{"compound": "ScInN2", "space_group": "C2/m", "system": "+4.5% biaxial strain in the (001) plane", "method": "r²SCAN", "lattice parameter along the a axis [Å]": 17.58, "cell length b [Å]": 3.392, "cell parameter along the c axis [Å]": 5.518, "ρ_calc [g/cm³]": 6.105, "mean nearest-neighbour distance [Å]": 2.226, "minimum first-shell distance around In [Å]": 2.220}
{"compound": "TaWS2Se2", "space_group": "P-6m2", "system": "at 2 GPa", "method": "PBE+D3(BJ)", "lattice parameter along the a axis [Å]": 3.262, "cell parameter along the c axis [Å]": 12.15, "ρ_calc [g/cm³]": 8.704, "mean nearest-neighbour distance [Å]": 2.494, "mean distance between the tantalum site and the 6 closest atoms [Å]": 2.560}